Computed values

Zn(hfac) adsorbed on Ru(0001), hfac: hexafluoroacetylacetonate by RPBE//rev-vdW-DF2 (remark: the same calculation in rev-vdW-DF2 missed its lab check; some starts fell apart, so it may be short-lived) -> formation energy relative to Zn(s), H2O(g), CH4(g), HF(g) and H2(g) 11.01 eV
single water molecule incorporated molecularly or as two hydroxyl groups in amorphous InGaZnO4 with a low density of 4.75 g cm⁻³, mean over sites beside voids, Fermi level at the conduction band minimum, against water vapour by HSE06 (relaxed in HSE06) (remark: a learned potential made the glass; not checked against measurements, and a related check on crystals missed; without dispersion) -> formation energy (charge 0, as two hydroxyls) -1.47 eV, formation energy (charge 0, as a whole molecule) -1.00 eV
O* on Ir(111) with 11.6 pre-adsorbed F* per nm², A = 1.03 nm² by rev-vdW-DF2 (remark: this method missed its lab check on clean surfaces) -> ΔE_f [H2O(g)/H2(g) reference] 0.59 eV, E_ads − E_ads(clean surface), positive if weaker 0.15 eV
self-trapped-hole peroxide state (q = +2) in a-In-Ga-Zn-O with In:Ga:Zn = 2:1:1, on atoms within a few Å of an O site at the VBM, initially bonded to Ga (1.84 Å), Zn (1.87 Å) and Zn (1.89 Å), E_F at the CBM, relative to the pristine film by DD-PBE0 (remark: a learned potential made the glass; not checked against measurements, and a related check on crystals missed; one site in one model) -> energy of formation for charge state +2 3.30 eV
SiH2Cl adsorbed on Ru/Si-terminated CsCl-type RuSi(110) by r2SCAN+rVV10//rev-vdW-DF2 (remark: the same calculation in rev-vdW-DF2 missed its lab check) -> ΔE_f (vs. SiH4(g), HCl(g), H2(g)) -2.38 eV
star-C4 adsorbed on Al-terminated Al3Ta(110), star-C4: three bare carbon atoms around a fourth by rev-vdW-DF2 (remark: this method missed its lab check) -> ΔE_f [CH4(g)/H2(g) reference] 7.40 eV
interstitial O in amorphous In-Zn oxide (In:Zn = 2:1), at a site where it rests at charge 0 as a peroxide ion, with O bonded to Zn at 2.08 Å, In at 2.18 Å, In at 2.44 Å, and O bonded to In at 2.26 Å, In at 2.27 Å, Fermi level at the conduction band minimum, against ½O2 by r2SCAN (remark: a learned potential made the glass; not checked against measurements, and a related check on crystals missed; a single hole may be bound too weakly; one site in one model; includes a lasting rearrangement of the glass) -> energy of formation for charge state -1 0.37 eV
F_i defect in amorphous In-Ga-Zn oxide, cation ratio In:Ga:Zn = 2:3:1, site occupied as fluoride at defect charge -1, F bound 1.99 Å from Zn and 2.22 Å from In, electron chemical potential at the CBM, ½F2 reference state by DD-PBE0 (remark: a learned potential made the glass; not checked against measurements; one site in one model) -> energy of formation for charge state -1 -3.55 eV
c-CH(O)CHCHCHCH/Rh(111) by optB88-vdW//rev-vdW-DF2 (remark: the same calculation in rev-vdW-DF2 missed its lab check) -> ΔE_f (vs. H2O(g), CH4(g), H2(g)) 4.82 eV
N_O defect in a-In-Zn-O (In/Zn = 1/1), O site with Zn–O = 1.95 Å and In–O = 2.05, 2.11 Å before defect formation, E_F = E_CBM, chemical potentials from ½N2 and ½O2 by r2SCAN (remark: a learned potential made the glass; not checked against measurements, and a related check on crystals missed; one site in one model) -> energy of formation for charge state +1 4.50 eV, energy of formation for charge state -1 4.25 eV
cyclo[CH(O)CH2CHCHCHCH] adsorbed on Mo(110) by RPBE//rev-vdW-DF2 (remark: the same calculation in rev-vdW-DF2 missed its lab check) -> ΔE_f (vs. H2O(g), CH4(g), H2(g)) 6.35 eV
interstitial Cl in non-crystalline Ga-Zn oxide of metal ratio Ga:Zn = 1:1, at a site where it rests at charge -1 as a chloride ion, with Cl bonded to Zn at 2.49 Å, Zn at 2.54 Å, Zn at 2.54 Å, Zn at 2.66 Å, Fermi level at the conduction band minimum, against ½Cl2 by DD-PBE0 (remark: a learned potential made the glass; not checked against measurements; one site in one model; includes a lasting rearrangement of the glass) -> energy of formation for charge state -1 -1.53 eV